Within r2SCAN, N impurity at the fcc-Cu Σ13(431)[-111] STGB (solute at the most compressed Cu site of the GB, 1 atom per 0.98 nm²) (remark: this method missed its lab check; the solute relaxes over 1 Å off that site) is found to have a segregation energy from an interstitial site in bulk Cu (negative if bound) of 0.35 eV.